formula & symmetry & case & method & remark & E$_{surf}$ [J m⁻²] \\
\hline
orthorhombic LaInO3 & Pnma & (001) surface & r²SCAN & - & 1.23 \\
Th$_{7}$N$_{8}$ & Fm-3m & (100) surface plane & r²SCAN & - & 0.99 \\
Y$_{3}$AlN & Pm-3m & (100) surface plane & r²SCAN & - & 1.20 \\
Ni$_{2}$GeSe & Pmma & (112) surface plane & r²SCAN+rVV10 & - & 1.04 \\
TiV2O7 & C2/c & (010) surface & r²SCAN & - & 0.33 \\
TiW$_{2}$Au & P4$_{2}$/mmc & (211) surface plane & r²SCAN & - & 2.46 \\
Sm$_{5}$NiBi$_{2}$ & I4/mcm & (110) surface plane & r²SCAN & perhaps lowered by a distortion & 0.75 \\
NiCrO4 & Cmcm & (011) surface & r²SCAN & - & 0.61 \\